Calculated properties

Formula	Space group	System	Method	Remark	Result
amorphous In-Zn-O with In:Zn = 5:1	-	O atom (bonded to 4 In at 2.05 to 2.30 Å), defect-free, quenched sample 3	r2SCAN	such values missed their lab check; a learned potential made the glass	NQCC C_Q for ¹⁷O 2.23 MHz; quadrupolar asymmetry parameter ηQ 0.85
single interstitial Au atom in a-W39Si23N38	-	relaxed from the largest voids, mean over sites	r2SCAN	a learned potential made the glass	QB(Au) at the TS of the lowest-Ea hop -0.50 e; Bader volume of Au at the saddle point of the lowest-barrier hop 21.5 Å3; local magnetic moment of Au at the transition state of the lowest-barrier jump 0 μB; dNN(Au) at the saddle point of the lowest-barrier hop 2.28 Å
a-InGaZnO4 surface at a coverage of 6.9 OH/nm²	-	band of the Si-O stretch of O bonded to Ga and Si (one mode per cell) at the reacting site after the step O-H* + Si(OEt)4 → O-Si(OEt)3* + EtOH, 1.2 nm² cell	rev-vdW-DF2	one small patch, and a learned potential made the glass; the product may have lower forms	d_avg of the bonds involved in the stretching mode 1.616 Å
SiH2Cl2 on clean Cu(110)	-	coverage 0.93 per nm², intact	r2SCAN+rVV10	at best metastable, as a reacted form is lower in r2SCAN+rVV10	net atoms-in-molecules (Bader) charge on the adsorbate -0.56 e; work function change upon adsorption 0.19 eV
Ca,W-codoped polar orthorhombic Hf0.5Zr0.5O2 (Pca2₁) with 3.12% Ca and 3.12% W on the cation sites	-	stress-free, one quasi-random Hf15Zr15CaWO64 cell	r2SCAN	not checked against measurements	VRH bulk modulus 193 GPa; arithmetic mean of the Voigt and Reuss shear moduli 105 GPa
diamond cubic Si	Fd-3m	Pt on Si's site next to Se on Si's site, charge 0, spin 1, about C3v symmetry, nucleus: Si with 4 Si at 2.36 Å, 7.7 Å from the atom with the most spin, mean of 6 alike	PBEsol on HSE06 geometries	the ground state is unsure; a mean over unlike nuclei or directions; not a gapped ground state in this method; sensitive to the k-mesh	integrated spin magnetization in the atom's Voronoi volume 0.010 electrons
bare rutile SnO2(110)	-	etch step CCl4(g) → CCl3 (near the surface, with no covalent bond to it) + Cl (on 1 Sn), where the CCl3 is held as a cation (CCl4 breaking its C-Cl bond), 1.29 nm² cell	HSE06-D3(BJ)//r2SCAN+rVV10	not checked against measurements; sensitive to the slab's thickness	ΔE‡ relative to the adsorbed reactants 0.56 eV; E(TS) − E(separated reactants) -0.37 eV; overall activation barrier ΔE‡ (largest uphill difference between any state and a subsequent one) 0.56 eV
SiHMe3 adsorbed on GaN(0001), with OH on three in four of the top Ga atoms and H2O on the rest	-	coverage 0.95 per nm², intact	r2SCAN+rVV10	the slab has an unscreened polarization field; the surface is metastable, as it has a lower form	distortion energy of the surface on adsorption 0.01 eV; ΔE_def of the adsorbate 0.01 eV; adsorbate-surface interaction energy E_int at the adsorbed geometry -0.38 eV; change in nonlocal dispersion energy on adsorption -0.26 eV
sphalerite-type AlN with Zn and Mo occupying 25% and 8.33% of the cation sublattice, respectively	-	stress-free, one quasi-random Al32Zn12Mo4N48 cell	r2SCAN+rVV10	not checked against measurements	a 4.449 Å
diffusion of N on interstitial sites along the (101) twin boundary in NiSi of MnP type	-	-	PBEsol	not checked against measurements; some host atoms leave their sites in the lowest form	segregation energy relative to the same defect in bulk NiSi (negative = favourable) -1.54 eV
h-BN	P63/mmc	C on B's site next to Mg on B's site, at the measured lattice, charge 0, C1 symmetry, local vibrational mode: the only one, mainly a stretch of N-C	r2SCAN	may lie within the host's longitudinal optical band	harmonic wavenumber 1595 cm⁻¹; ω_harm (¹²C → ¹³C at the defect's C) 1571 cm⁻¹; mode wavenumber in the harmonic approximation (one N 1.30 Å from the defect's C labelled as ¹⁵N rather than ¹⁴N) 1581 cm⁻¹
ceria (CeO2)	-	manganese incorporated on the cerium sublattice	r2SCAN	-	nearest-neighbour Mn–O distance, charge state +3 1.62 Å; Mn displacement from the ideal lattice site, charge state +3 0.00 Å; nearest-neighbour Mn–O distance, charge state +2 1.67 Å; Mn displacement from the ideal lattice site, charge state +2 0.00 Å; nearest-neighbour Mn–O distance, charge state +1 1.73 Å; Mn displacement from the ideal lattice site, charge state +1 0.00 Å
HfN	Fm-3m	unsupported (100) film with a thickness of 1.8 nm, made, 8 atomic layers, 300 K, current along [001]	r2SCAN	not checked against measurements	ballistic conductance per unit width at E − EF = -0.2 eV 20.9 G₀/nm; ballistic conductance per unit width at E − EF = -0.1 eV 20.9 G₀/nm; ballistic conductance per unit width at E − EF = +0.1 eV 20.8 G₀/nm; ballistic conductance per unit width at E − EF = +0.2 eV 21.3 G₀/nm
alpha-Al2O3	R-3c	gold replacing aluminum (Au_{Al}), charge +1, spin 1/2, about C1 symmetry, nucleus: Au with 6 O at 1.97 to 2.16 Å, part of the defect and with the most spin	PBEsol on HSE06 geometries	transition-metal guests' couplings missed their lab check; the orbital term is left out, and may be large	¹⁹⁷Au isotropic hyperfine coupling constant -61.3 MHz; ¹⁹⁷Au anisotropic hyperfine coupling b (A∥ = a + 2b) 18.7 MHz
interstitially incorporated H in amorphous In–Ga–Sn–Zn–O (atomic ratio In:Ga:Sn:Zn = 2:1:1:2)	-	mean over sites	HSE06	a learned potential made the glass; not checked against measurements; some of its traps are shallow in r2SCAN, and may ionise in a larger cell	energy difference at charge -1 (hydroxyl next to two trapped electrons minus hydride) -0.54 eV
InGaZnO4 (R3m) doped with zirconium to 4.9×10²⁰ atoms/cm³ (4% of the indium sites)	-	crystal with Ga and Zn in separate layers, periodic array of neutral dopants, at the undoped r2SCAN lattice, no spin-orbit coupling	r2SCAN	not checked against measurements	electron Fermi energy (EF − Ec) from the unperturbed host band structure at the same carrier concentration 0.788 eV; rigid-band DOS at EF of the host at the same n-type carrier concentration 1.1e+21 per eV per cm³